DFT results

RPBE run on Pd3Sb (Fm-3m), compare: mixture finished: volume calculated with the RPBE functional = 17.13 Å³/atom, RPBE formation energy = -0.343 eV atom⁻¹
r2SCAN+U run on NiCo2Cl6 (P-3m1) (remark: the magnetic order is undecided) finished: magnetic moment per atom = 0.22 μ_B/atom